DFT results

At the HSEsol level, GaCu2Zn4 (space group I4/mmm, #139) shows a density of states within about 0.2 eV of the Fermi energy of 0.206 states/eV per atom.

At the DFT-r2SCAN level, Si4GeSn3 (space group Cmm2) (+3% biaxial strain in the (001) plane) shows a density of states within about 0.2 eV of the Fermi energy of 0.017 states/eV per atom, an energy difference ΔE with respect to the unstrained lattice of 16.19 meV/atom and a mean biaxial stress (tension positive) of 3.252 GPa.

At the DFT-r2SCAN level, Zr3Li (space group Pmmn, #59) shows a density of states within about 0.2 eV of the Fermi energy of 0.976 states/eV per atom.

According to DFT-PBEsol, ordered Mg0.4Zn0.6Te (space group I4/mmm, #139) has a density of states within about 0.2 eV of the Fermi energy of 0.363 states/eV per atom.

At the MS1 level, TaSb2 (space group P4/nmm, #129) shows a density of states within about 0.2 eV of the Fermi energy of 0.578 states/eV per atom.

According to DFT-HSE06, half-Heusler CoMnTe has a density of states within about 0.2 eV of the Fermi energy of 0.361 states/eV per atom, a spin polarization ratio near the Fermi energy of 95.81 % and a highest spin moment of any atom of 4.282 μB.

According to DFT-HSE06, LaCuBi2 (space group P4/nmm) (remark: doubtful) has a density of states within about 0.2 eV of the Fermi energy of 0.285 states/eV per atom.

According to DFT-r2SCAN, Zn2MnBa2As2O2 (space group I4/mmm, #139) (under biaxial strain of -1% in the (001) plane) has a density of states within about 0.2 eV of the Fermi energy of 0.056 states/eV per atom, a spin polarization ratio near the Fermi energy of 35.42 %, a highest spin moment of any atom of 4.147 μB, an energy difference ΔE with respect to the unstrained lattice of 2.059 meV/atom and a mean biaxial stress (tension positive) of -1.734 GPa.